DFT results

Compound & System & Method & Remark & Thermochemical onset at 0 K [eV] \\
\hline
the gas-phase dissociative ionization e⁻ + ZrCl4(C2H4) → ZrCl3(C2H4)⁺ + Cl + 2 e⁻ & - & r2SCAN-D4//ωB97X-D3(BJ) & not checked against measurements & 11.19 \\
gas-phase ion-pair formation e⁻ + Ge(NHMe)(NEtMe) → Ge(NEtMe)⁻ + NHMe⁺ (rearranged) + e⁻ & - & B2GP-PLYP-D3(BJ)//ωB97X-D3(BJ) & not checked against measurements; a ground state's spin is unsure & 8.99 \\
electron-impact cracking of MoOS$_2$ gas to MoS$_2$⁺ + O + 2e⁻ & - & CCSD(T)//ωB97X-D3(BJ) & not checked against measurements; some of this molecule's thresholds have a large triples correction; spin-contaminated & 13.96 \\
gas-phase dissociative electron attachment e⁻ + Me2NNH2 → NMe2 + NH2⁻ & parent molecule: 1,1-dimethylhydrazine & B2GP-PLYP-D3(BJ)//ωB97X-D3(BJ) & not checked against measurements & 1.85 \\
the gas-phase dissociative ionization e⁻ + Rh(acac)3 → Rh(acac)2 + acac⁺ (rearranged) + 2 e⁻ & acac: acetylacetonato & B2GP-PLYP-D3(BJ)//ωB97X-D3(BJ) & not checked against measurements & 11.44 \\
gas-phase dissociative electron attachment e⁻ + Cu(acac)(CO) → Cu(CO)⁻ (as loosely held pieces) + acac & acac: acetylacetonato & PBE0-D3(BJ)//ωB97X-D3(BJ) & not checked against measurements; a ground state's spin is unsure & 3.68 \\
dissociative attachment process e + SbF$_2$Br → F + SbFBr⁻ in the gas phase & - & PBE0-D3(BJ)//ωB97X-D3(BJ) & not checked against measurements; a ground state's spin is unsure & 2.97 \\
dipolar dissociation (DD) channel e⁻ + ReO$_2$(NH$_2$) → O⁻ + [ReO(NH$_2$)]⁺ + e⁻ (gas phase) & - & ωB97M-V//ωB97X-D3(BJ) & not checked against measurements & 13.66 \\
dissociative attachment process e + ReO$_2$(NH$_2$) → O + ReO(NH$_2$)⁻ in the gas phase & - & r2SCAN-D4//ωB97X-D3(BJ) & not checked against measurements; a ground state's spin is unsure & 6.17 \\
gas-phase dissociative electron attachment e⁻ + Si(OMe)2(OEt) → Si(OMe)(OEt)⁻ + OCH3 & - & ωB97M-V//ωB97X-D3(BJ) & not checked against measurements & 2.92 \\
the gas-phase dissociative electron attachment e⁻ + BCl2(NHMe) → BCl(NHMe)⁻ + Cl & - & B2GP-PLYP-D3(BJ)//ωB97X-D3(BJ) & not checked against measurements & 4.53 \\
dissociative attachment process e + YH$_2$(OH) → H + YH(OH)⁻ in the gas phase & - & PBE0-D3(BJ)//ωB97X-D3(BJ) & not checked against measurements & 2.13 \\
the gas-phase dissociative electron attachment e⁻ + TMDSO → (CH3)2SiHOSiH(CH2)CH3 + H⁻ & parent molecule: 1,1,3,3-tetramethyldisiloxane & PBE0-D3(BJ)//ωB97X-D3(BJ) & not checked against measurements & 3.60 \\
gas-phase dissociative electron attachment e⁻ + iPr-amd → (CH3)2CHNC(CH3)N + iPr⁻ & parent molecule: the neutral radical of the N,N'-diisopropylacetamidinato ligand & B2GP-PLYP-D3(BJ)//ωB97X-D3(BJ) & not checked against measurements & 3.44 \\
TaF$_5$⁻ + PH$_3$ channel of dissociative attachment to TaF$_5$(PH$_3$) in the gas phase & - & PBE0-D3(BJ)//ωB97X-D3(BJ) & not checked against measurements & -0.53 \\
dipolar dissociation (DD) channel e⁻ + PFBr$_2$ → Br⁻ + [PFBr]⁺ + e⁻ (gas phase) & - & ωB97M-V//ωB97X-D3(BJ) & not checked against measurements & 8.01 \\
dissociative attachment process e + SiH$_2$(CO) → H + SiH(CO)⁻ in the gas phase & - & PBE0-D3(BJ)//ωB97X-D3(BJ) & not checked against measurements & 1.35 \\
e + GeCl$_2$(pyridine) → GeCl(pyridine) + Cl⁻ (dissociative attachment, gas phase) & py: pyridine & PBE0-D3(BJ)//ωB97X-D3(BJ) & not checked against measurements & 0.43 \\
gas-phase dissociative ionization e⁻ + SnCl2(NEtMe) → SnCl(NEtMe) + Cl⁺ + 2 e⁻ & - & PBE0-D3(BJ)//ωB97X-D3(BJ) & not checked against measurements & 15.30 \\
reaction Nb(NH$_2$)(g) + e⁻ → Nb⁻(g) + NH$_2$(g) & - & B2GP-PLYP-D3(BJ)//ωB97X-D3(BJ) & not checked against measurements; an atom's spin-orbit lowering may be too small & 3.23 \\
electron-attachment-induced cleavage of vapor-phase GeCl$_2$(OH)$_2$ into neutral GeCl(OH)$_2$ and the atomic chlorine anion & - & PBE0-D3(BJ)//ωB97X-D3(BJ) & not checked against measurements & 0.40 \\
the gas-phase ion-pair formation e⁻ + GaEt3 → GaEt2⁺ + C2H5⁻ + e⁻ & - & r2SCAN-D4//ωB97X-D3(BJ) & not checked against measurements & 9.00 \\
the gas-phase dissociative electron attachment e⁻ + GaBr3(OMe2) → GaBr2(OMe2)⁻ (as loosely held pieces) + Br & - & PBE0-D3(BJ)//ωB97X-D3(BJ) & not checked against measurements & 1.13 \\
the gas-phase dissociative electron attachment e⁻ + BMeF2 → BF2 + CH3⁻ & - & PBE0-D3(BJ)//ωB97X-D3(BJ) & not checked against measurements & 4.64 \\